Calculated properties

r2SCAN+rVV10 run on orthorhombic GeS (Pnma, no. 62) finished: enthalpy of formation = -0.3 eV/atom [expt.: formation enthalpy = -69 kJ/mol (298 K)]
HSE06 run on rhombohedral Sb2Se3(01-111) surface (R-3m, no. 166), outermost layer Se (out of SbSe), subsurface Sb (out of SbSe) and Se, from the bulk band edges finished: E_vac − E_CBM = 4.4 eV [expt.: Sb2Se3 (Pnma): electron affinity = 4.15 eV]
HSE06 run on rhombohedral LiTaO3 (R3c, no. 161), Sn_i diffusion, 4+ charge state (remark: In r2SCAN the search met a form with two or more host atoms on other elements' sites, 2.0 eV under the path's top) finished: 3D migration barrier = 4.04 eV
HSE06 run on 4H-SiC (P63mc), S on C's site next to interstitial O finished: metastable charge-state transition level (+/0) referenced to the VBM = 0.53 eV, metastable charge-state transition level (+/0) under the CBM = 2.61 eV
r2SCAN run on ordered BeSnAs0.5P1.5(11-1) surface (C2, no. 5), outermost layer As, subsurface BeSn and, on the other side, outermost layer P, subsurface Sn finished: average surface formation energy = 0.94 J/m², depth of empty surface states below the conduction band minimum = 0.44 eV, half the trace of the mean surface stress tensor (tensile positive) = 0.5 N/m
r2SCAN+rVV10 with HSE06 band edges run on CuSbS3 (R-3, no. 148), interstitial S (S_i), growth conditions most conducive to defect formation (remark: further charges may be stable) finished: defect formation energy of the 0 charge state for E_F at the valence band edge = 1.28 eV, defect formation energy of the -1 charge state for E_F at the valence band edge = 2.45 eV, defect formation energy of the -2 charge state for E_F at the valence band edge = 3.79 eV
r2SCAN run on YAsP4(10-1) surface (P21/m, no. 11), outermost layer As (out of YAs), subsurface Y (out of YAs) and 2 P, from the bulk band edges finished: E_vac − E_CBM = 4.6 eV
HSE06 run on CdGaAsS (R3m), O on As's site (remark: further charges may be stable) finished: charge-state transition level (+/-) referenced to the VBM = 1.33 eV, charge-state transition level (+/-) under the CBM = 0.06 eV
r2SCAN run on ordered ZnSn0.5Si0.5P2(101) surface (I-4, no. 82), outermost layer a half-occupied layer of Zn, subsurface P, from the bulk band edges finished: valence band maximum below the vacuum level = 5.2 eV
DD-RSH-CAM run on BeO (P42/mnm), Ga on Be's site finished: charge-state transition level (+/-) referenced to the VBM = 8.25 eV, charge-state transition level (+/-) under the CBM = 3.08 eV, charge-state transition level (-/3-) referenced to the VBM = 9.76 eV, charge-state transition level (-/3-) under the CBM = 1.58 eV
r2SCAN run on barite (BaSO4), (101) surface, outermost layer Ba, subsurface 2 O finished: specific surface energy = 0.5 J/m²
r2SCAN run on Ca3ScAl8 (R3m), (10-11) surface, ending in half a plane of Al over Ca, 3 Al, Ca, Al and Sc finished: work function = 3.4 eV
r2SCAN run on SrMg2PtAu (I4mm), (001) surface, ending in Sr over Pt and, on the other side, ending in Au over 2 Mg finished: average surface formation energy = 0.92 J/m², half the trace of the mean surface stress tensor (tensile positive) = 0.4 N/m
r2SCAN run on chalcopyrite CuGaSe2, neutral Cu vacancy defect (VCu), Cu-rich limit finished: formation enthalpy = 0.2 eV
r2SCAN with HSE06 band edges run on Y2SiO5 (P21/c), Zr on Y's site, site 4e at 0.03 0.13 0.23 finished: charge-state transition level (+/0) referenced to the VBM = 5.21 eV, charge-state transition level (+/0) under the CBM = 1.31 eV, charge-state transition level (0/-) referenced to the VBM = 5.69 eV, charge-state transition level (0/-) under the CBM = 0.83 eV
HSE06 run on KAg5S3 (P-62c), F on S's site, site 6h at 0.09 0.87 0.25 finished: charge-state transition level (+/0) referenced to the VBM = 1.18 eV, charge-state transition level (+/0) under the CBM = 0.03 eV
HSE06 run on NaLa2IrO6(001) surface (P21/c, no. 14), outermost layer 1.5 O (out of 2 O), subsurface NaIr, from the bulk band edges finished: valence band maximum below the vacuum level = 5.4 eV
r2SCAN with HSE06 band edges run on wolframite-type MgWO4, Li-on-Mg substitution (LiMg) (remark: further charges may be stable) finished: no-phonon line energy for electron trapping by the defect in charge state 0 = 3.79 eV, d_FC (electron capture, initial charge state 0) = 1.28 eV, average phonon energy ⟨ħω⟩ for electron trapping at a defect of charge 0 = 56 meV, lower bound on the Huang–Rhys factor S for electron capture in charge state 0 = 23.0, classical activation energy for non-radiative electron capture by a centre of charge 0 = 1.22 eV, vertical emission energy for radiative electron capture by the 0 state = 2.50 eV
r2SCAN run on Gd6MoO12 (R-3, no. 148) finished: enthalpy of formation = -3.4 eV/atom
r2SCAN with HSE06 band edges run on Lu2WO6 (P212121, no. 19), O vacancy defect (VO), 4a site, fractional coordinates 0.09, 0.84, 0.03, growth limit where the defect forms most readily finished: defect formation energy at mid-gap = -0.02 eV
r2SCAN run on Y3Ge7 (Cmmm), (110) surface, ending in half a plane of Ge over Ge and Ge finished: work function = 4.2 eV
r2SCAN run on rock-salt GeSe (Fm-3m), (311) surface, ending in half a plane of Se over Ge finished: direction-averaged surface stress (tensile positive) = -0.4 N/m
r2SCAN with HSE06 band edges run on Ba2ZnTeO6 (R-3m), Ba vacancy, site 6c at 0 0 0.28 (remark: The perfect crystal gains by a distortion that a defect or a carrier set off in another calculation, so it is probably unstable at 0 K, and these numbers are for the undistorted form) finished: emission linewidth at 300 K for electron capture by the -1 charge state = 0.72 eV
HSE06 run on La2ZnPdO6 (P21/c, no. 14), Zr-on-La substitution (ZrLa) (remark: further charges may be stable) finished: charge-state transition level (+/0) referenced to the VBM = 2.16 eV, charge-state transition level (+/0) under the CBM = 0.78 eV